Simulation summary

r2SCAN run on PtIn2 (Fm-3m), Ta substituting for In, 12.5% Ta (remark: doubtful: the k-mesh, or the interpolation on it, may be too coarse) finished: density of states within about 0.4 eV of the Fermi level = 0.389 states/eV per atom
PBEsol run on ScGe2 (C2/c), neutral V_Sc center, 48-site supercell finished: density of states within about 0.4 eV of the Fermi level = 0.441 states/eV per atom
MS-PBEl run on rock-salt YP (Fm-3m), S_P center, 1 out of 16 finished: density of states within about 0.4 eV of the Fermi level = 0.111 states/eV per atom
rVV10 run on TaPt2SSe5 (P3m1), As substituting for S, 1 in 4 finished: density of states within about 0.4 eV of the Fermi level = 0.327 states/eV per atom
r²SCAN+rVV10 run on V5Ga2Si (I4/mcm), Al_Ga center, 12.5% Al doping finished: density of states within about 0.4 eV of the Fermi level = 0.550 states/eV per atom
PBEsol run on Pd9In2Sb (P4/mmm) finished: density of states within about 0.4 eV of the Fermi level = 0.602 states/eV per atom
HSE06 run on BaRh3Ge2 (Imma), As_Ge center, 1 out of 12 finished: density of states within about 0.4 eV of the Fermi level = 0.289 states/eV per atom
HISS run on La2Au3Zn6 (P31m), neutral V_La center, 33-site supercell finished: density of states within about 0.4 eV of the Fermi level = 0.447 states/eV per atom
PBEsol run on VW5N6 (P-6m2), neutral W vacancy (site 2 of 3), 48-atom cell finished: density of states within about 0.4 eV of the Fermi level = 0.420 states/eV per atom
optPBE-vdW run on rock-salt YTe (Fm-3m) finished: density of states within about 0.4 eV of the Fermi level = 0.588 states/eV per atom, shear modulus (Hill average) = 21.02 GPa, Young's modulus (Hill average) = 56.61 GPa, elastic constant C11 = 149.7 GPa, elastic constant C12 = 17.51 GPa, elastic constant C44 = 7.24 GPa
LDA run on BaSrMg2Si2 (P4mm), neutral Sr_Mg center, 24-site supercell finished: density of states within about 0.4 eV of the Fermi level = 0.191 states/eV per atom
HSE06 run on YZn2Al2 (I4/mmm), neutral Y_Al center, 25-site supercell finished: density of states within about 0.4 eV of the Fermi level = 0.281 states/eV per atom
PBEsol run on Mg4IrPdGe2 (P-6m2) finished: density of states within about 0.4 eV of the Fermi level = 0.194 states/eV per atom, shear modulus (Hill average) = 57.18 GPa, Young's modulus (Hill average) = 143.4 GPa, elastic constant C11 = 211.7 GPa, elastic constant C12 = 107.0 GPa, elastic constant C13 = 31.35 GPa
r²SCAN+D3(BJ)-ATM run on CaYRh4Ge4 (P4/mmm) finished: density of states within about 0.4 eV of the Fermi level = 0.402 states/eV per atom
r2SCAN run on SrAg3Se3 (R-3), Bi substituting for Ag, 1 in 12 finished: density of states within about 0.4 eV of the Fermi level = 0.448 states/eV per atom
r2SCAN run on Cu3Au-type CrPt3, Ag_Pt center, 1 out of 24 finished: density of states within about 0.4 eV of the Fermi level = 1.076 states/eV per atom, spin polarisation near the Fermi level = 49.80 %, net spin moment of the cell = 23.46 μB, largest spin moment on one atom = 3.194 μB
PBEsol run on Ga4NAs3 (Amm2), Zn substituting for Ga (next to 2 N), 1 in 16 finished: density of states within about 0.4 eV of the Fermi level = 0.178 states/eV per atom
mBEEF run on hP16-WB3 (P63/mmc), neutral W vacancy (site 1 of 2), 48-atom cell finished: density of states within about 0.4 eV of the Fermi level = 0.254 states/eV per atom
PBEsol run on Mg2GaGe (P21/m), neutral Ga_i center, 32-site supercell finished: density of states within about 0.4 eV of the Fermi level = 0.306 states/eV per atom
LDA run on ScTaCr4 (F-43m), neutral V_Sc center, 24-site supercell finished: density of states within about 0.4 eV of the Fermi level = 1.022 states/eV per atom
LDA run on Y3Mn3S8 (R-3m) (remark: not the ground state) finished: density of states within about 0.4 eV of the Fermi level = 0.182 states/eV per atom, spin polarisation near the Fermi level = 90.19 %, largest spin moment on one atom = 4.549 μB
AM05 run on antiperovskite Co4N, Fe_Co center (12-fold site), 1 out of 32 finished: density of states within about 0.4 eV of the Fermi level = 1.217 states/eV per atom, spin polarisation near the Fermi level = -71.87 %, net spin moment of the cell = 51.13 μB, largest spin moment on one atom = 3.005 μB
HISS run on NbW7 (R-3m), neutral W-on-Nb antisite, 32-atom cell finished: density of states within about 0.4 eV of the Fermi level = 0.257 states/eV per atom
optB88-vdW run on Pt3Ag2 (R-3m) finished: density of states within about 0.4 eV of the Fermi level = 0.817 states/eV per atom